Simulation summary

crystal; symmetry; case; functional; remark; result
MgZr4Rh5 (101) surface; P4/mmm; thickness t = 12.7 Å; HSE06; -; density of electronic states g(E) within roughly 0.2 eV on either side of the Fermi level 0.519 states/eV per atom
TaPd5Al4 (110) surface; P4/mmm; thickness t = 4.2 Å; optPBE-vdW; doubtful; E_vac − E_F 4.70 eV